[HISS] (010) IrScY surface (Pnma), 12.7-Å-thick slab: D(E) averaged from about 0.2 eV below to about 0.2 eV above EF = 0.587 states/eV per atom
[DFT-LDA] Co2CaSi2, (100)-oriented film, thickness of about 10 Å, with substitution of the outermost Co by Ni: D(E) averaged from about 0.2 eV below to about 0.2 eV above EF = 0.623 states/eV per atom
[WC] (10-10) Cu2Pd6Ge surface (P-62m), 18.8-Å-thick slab: D(E) averaged from about 0.2 eV below to about 0.2 eV above EF = 0.477 states/eV per atom
[r2SCAN meta-GGA] (010) CuNiZr2 surface (P2_1/m), 4.1-Å-thick slab: D(E) averaged from about 0.2 eV below to about 0.2 eV above EF = 0.704 states/eV per atom
[r²SCAN+SOC] (100) PtIr surface (P4/nmm), 5.5-Å-thick slab: D(E) averaged from about 0.2 eV below to about 0.2 eV above EF = 1.143 states/eV per atom
[HSE06 hybrid DFT] (100) AlAg surface (P4/mmm), 10.0-Å-thick slab (remark: doubtful): D(E) averaged from about 0.2 eV below to about 0.2 eV above EF = 0.419 states/eV per atom
[r2SCAN meta-GGA] (100) NiYP2 surface (I-4m2), 5.7-Å-thick slab: D(E) averaged from about 0.2 eV below to about 0.2 eV above EF = 0.539 states/eV per atom
[HSEsol] (100) Ru2YbSi2 surface (I4/mmm), 8.3-Å-thick slab: D(E) averaged from about 0.2 eV below to about 0.2 eV above EF = 0.315 states/eV per atom
[r2SCAN meta-GGA] Cr2Zr3N5 (C2/m): D(E) averaged from about 0.2 eV below to about 0.2 eV above EF = 0.342 states/eV per atom, spin polarization near the Fermi level = 9.62 %, largest local magnetic moment (spin contribution) = 2.516 μB
[DFT (PBEsol)] PtLuP (P-6m2): D(E) averaged from about 0.2 eV below to about 0.2 eV above EF = 0.363 states/eV per atom, average vF = 5.995 10⁵ m/s
[vdW-DF2] ZnSrBa2, (110)-oriented film, thickness of about 8 Å, with substitution of the outermost Ba by Rb: D(E) averaged from about 0.2 eV below to about 0.2 eV above EF = 0.953 states/eV per atom
[r²SCAN+SOC] (10-10) Zn3PdPt2Zr3 surface (P-62m), 12.4-Å-thick slab: D(E) averaged from about 0.2 eV below to about 0.2 eV above EF = 0.656 states/eV per atom
[WC] Al3Pd4Ti (R-3m): D(E) averaged from about 0.2 eV below to about 0.2 eV above EF = 0.526 states/eV per atom
[WC] (100) Ga2Pd2Ba3 surface (Immm), 10.9-Å-thick slab: D(E) averaged from about 0.2 eV below to about 0.2 eV above EF = 0.672 states/eV per atom
[WC] Au2CuZn4 (R-3m), (0001) surface, 6.8 Å film (remark: doubtful): D(E) averaged from about 0.2 eV below to about 0.2 eV above EF = 0.287 states/eV per atom
[DFT (PBEsol)] ScHfGe4 (Amm2), (010) surface, 11.4 Å film: D(E) averaged from about 0.2 eV below to about 0.2 eV above EF = 0.479 states/eV per atom
[DFT-LDA] Zn2YBaGe2, (11-20)-oriented film, roughly 8 angstroms thick, using the ordered phase's crystallographic axes: D(E) averaged from about 0.2 eV below to about 0.2 eV above EF = 0.674 states/eV per atom
[r2SCAN meta-GGA] (110) PdZrSc2 surface (P4/mmm), 4.6-Å-thick slab: D(E) averaged from about 0.2 eV below to about 0.2 eV above EF = 1.200 states/eV per atom
[DFT (PBEsol)] (101) Ni2SrGe2 surface (I4/mmm), 3.8-Å-thick slab (remark: doubtful): D(E) averaged from about 0.2 eV below to about 0.2 eV above EF = 0.377 states/eV per atom
[DFT (PBEsol)] Au2CuTe4 (C2/m): D(E) averaged from about 0.2 eV below to about 0.2 eV above EF = 0.462 states/eV per atom, G_VRH = 21.70 GPa, Young's modulus (Voigt–Reuss–Hill average) = 59.89 GPa, Hill-averaged Poisson ratio = 0.380, isotropic aggregate VP = 3.390 km s⁻¹, isotropic aggregate VS = 1.492 km s⁻¹
[r2SCAN meta-GGA] (100) ZnNi2Ca2 surface (Immm), 6.1-Å-thick slab (remark: doubtful): D(E) averaged from about 0.2 eV below to about 0.2 eV above EF = 0.507 states/eV per atom
[AM05] BaLa2Se3 (P-3m1), (10-10) surface, 11.3 Å film: D(E) averaged from about 0.2 eV below to about 0.2 eV above EF = 0.660 states/eV per atom
[HSE03] Mn2YGeSi, (100)-oriented film, thickness of about 8 Å, with substitution of the outermost Mn by Cr: D(E) averaged from about 0.2 eV below to about 0.2 eV above EF = 0.534 states/eV per atom, spin polarization near the Fermi level = 12.49 %, largest local magnetic moment (spin contribution) = 3.475 μB
[DFT (PBEsol)] (11-20) ZrHfC surface (P3m1), 8.2-Å-thick slab: D(E) averaged from about 0.2 eV below to about 0.2 eV above EF = 0.917 states/eV per atom